MoNi5 [P-62m]; PET-OMat-S (machine-learned potential); lowest zone-center optical phonon frequency (negative if imaginary): 148.4 cm⁻¹